Mn on Ga's site in beta-Ga2O3 (space group C2/m) (charge -1, spin 5/2, on the Ga site with 6 O at a mean 2.00 Å, about Cs symmetry, nucleus: Mn with 6 O at 2.06 to 2.25 Å, part of the defect and with the most spin) was studied in HSE06 hybrid DFT (remark: not checked against measurements), where its e²Qq/h (⁵⁵Mn) equals 25.5 MHz and its asymmetry of the EFG tensor equals 0.03. the reaction (CH3)3CNH2* → CH3C(CH2)(CH3)NH2* + H* on Ru(0001) precovered with 7.9 CO per nm² (1.02 nm² cell) was studied in RPBE//rev-vdW-DF2, where its TS energy shift, covered minus clean surface, gas-referenced equals 0.87 eV. Within LDA on r²SCAN+rVV10 geometries, a freestanding HfO2 membrane with (101) faces and 8 cation layers, derived from the polar oIII polymorph (Pca2_1) (polar axis c, with 1 × (NH2⁻ added on the positive face and H⁺ added on the negative face) per 36 Å² cell) (remark: not checked against measurements; the bare film is only metastable) is found to have a ΔE per surface charge pair added by NH3 uptake, vs. the bare slab (negative if favorable) of -2.993 eV. Within r2SCAN meta-GGA, interstitial H near the interface of GeO2 on Ge(111) (1.5 Å into the amorphous GeO2 from interface 1, bonded to 1 O at charge +1, bonded to 1 O at charge -1) (remark: one site in one model; the H stays a proton, with its electrons on the stack's own atoms; the same calculation in HSE06 missed its lab check) is found to have an effective Hubbard correlation energy U of the defect at charge 0 of 0.04 eV. Within DFT-LDA, tetragonal (P42/nmc) HfO2 with Mg on 6.25% of the cation sites and compensating vacancies on 3.12% of the O sites (clamped to the polar phase's (001) plane at -2% biaxial strain, in its own lowest orientation, one quasi-random Hf30Mg2O62 cell) (remark: the same calculation in r2SCAN+rVV10 missed its lab check; the tetragonal cell is distorted, and is tetragonal only on average) is found to have an energy relative to the polar orthorhombic Pca2_1 film of -7.0 meV per formula unit. A C atom (bonded to O, and to Ge of the surface) of intact adsorbed CO on bare (100)-oriented germanium surface with asymmetric dimers in a primitive (2×2) pattern (coverage 0.78 per nm²) was studied in r²SCAN+rVV10, where its bond length d(C-O) equals 1.14 Å, its adsorbate–surface C–Ge bond length equals 1.96 Å and its perpendicular height above the outermost heavy atom of the adsorbate-free substrate equals 1.0 Å. A Ga atom (neighbours O at 1.82, 1.91 and 1.92 Å; H at 1.61 Å; nearest metal Ga at 2.87 Å; 1.62 Å from the defect) at an O vacancy holding one H (charge +1; as H on metal; the missing O was bonded to 2 Ga and 1 Zn; nearest metals Ga at 1.7 Å, Ga at 1.7 Å, Zn at 2.6 Å, Ga at 3.5 Å and Zn at 3.5 Å) in amorphous In-Ga-Zn oxide (In:Ga:Zn = 2:3:1) was studied in HSE06 ΔSCF on r²SCAN geometries (remark: not checked against measurements; a learned potential made the glass; includes a lasting rearrangement of the glass; without the cell's charged background, about 0.2 eV higher per unit of positive charge), where its gallium 2p core-level binding energy minus its mean value in the film without defects equals 0.23 eV. Within ωB97M-V//ωB97X-D3(BJ), gaseous CrCp(CO) (name: carbonyl(cyclopentadienyl)chromium) (remark: not checked against measurements; spin-contaminated; a structure keeps a stray imaginary mode) is found to have an adiabatic electron affinity (AEA) of 0.27 eV. Within DFT (PBEsol), a kink in the A-type step on the (111) surface of Al (space group Fm-3m) (unreconstructed, from the vicinal (15 13 23) surface with kinks 12.8 Å apart and terraces 9.3 Å wide) is found to have a reduction in kink energy due to relaxation of 46 meV and a number of extra broken bonds per kink relative to the straight step (3.41 Å cutoff) of 1. Within RPBE//rev-vdW-DF2, SiH3SiH2 on Si-terminated NiSi2(111) with a preadsorbed PF3 density of 1.7 × 10¹⁴ cm⁻² (1.15 nm² cell) (remark: the same calculation in rev-vdW-DF2 missed its lab check on clean surfaces; an adsorbed state may be short-lived) is found to have an E_form using SiH4 gas and H2 gas as references of -0.24 eV and a weakening of adsorption relative to the clean surface (positive if weaker) of -0.09 eV. Within RPBE ΔSCF on r²SCAN+rVV10 geometries, a surface Co atom (bonded to 9 Co, and to Al of the adsorbate; level with the adsorbate-free surface's top heavy atom) beside intact adsorbed AlMe2Cl on clean (0001) surface of cobalt (coverage 1.19 per nm²) (remark: its lab check passed, but had no case like this; partly dissociated, with a bond stretched by over 18%; its calibration, in a metal, may not carry over; at best metastable, as a reacted form is lower; about the mean of a spin-split line) is found to have a BE(Co 2p3/2) relative to the Fermi edge with single-line experimental calibration of 778.18 eV. Within r²SCAN-D4/SMD//B3LYP-D4 with 12 explicit outer waters, the aqueous equilibrium [Ce(C4H4O6)(H2O)6]²⁺ ⇌ [Ce(C4H4O6)(OH)(H2O)4]⁺ + H2O + H⁺ (ligand, in any protonation state: L-tartrate) (remark: the same calculation in ωB97M-V/SMD missed its lab check; the method's mean absolute error on like measurements is 2.6 log units) is found to have an ionisation constant pKa at 25 °C of -0.1.